First-principles data

6H-BaFeO3 [P63/mmc], Pb substituting for Fe (site 2 of 2), 1 in 6
functional: r2SCAN
lattice constant a: 5.707 Å
lattice constant c: 14.12 Å
mean distance from the doped site to its 6 nearest neighbours: 2.156 Å
change in volume per atom: 6.377 %

LiAuS2 [C2/m], P substituting for S, 8.33% P
functional: PBEsol
remark: doubtful
lattice constant a: 7.725 Å